Simulation summary

MoP [P$\bar{6}$m2], (11$\bar{2}$0)-oriented surface, 8.0 Å film by GGA-PBEsol -> surface energy 2.7 J/m^2